First-principles data

When the indium-fluorine pair (In(Si)–F(i)) in diamond cubic Si (charge 0) is calculated with r2SCAN (remark: such values missed their lab check; one k-point can split like atoms by about 0.3 eV; the frozen core may make Si's shifts 10 to 20% too large), the initial-state Si 2p core-level binding energy shift relative to the pristine crystal for an atom 3.8 Å from the defect center (higher value of 2 inequivalent site types at that distance) is 0.05 eV, the Si 2p XPS binding energy shift from the pristine host (initial-state approximation, one atom 4.1 Å away from the defect center) is -0.08 eV, the initial-state ΔE_B(Si 2p) w.r.t. perfect crystal (avg. of 2 atoms at r = 4.2 Å from defect center, lower-valued of 2 site types at this r) is -0.01 eV, the initial-state Si 2p core-level binding energy shift relative to the pristine crystal, averaged over 2 atoms at 4.2 Å from the defect center (higher value of 2 inequivalent site types at that distance) is 0.09 eV, the Si 2p XPS binding energy shift from the pristine host (initial-state approximation, one atom 4.4 Å away from the defect center) is 0.09 eV and the Si 2p XPS binding energy shift from the pristine host (initial-state approximation, one atom 5.8 Å away from the defect center) is 0.10 eV.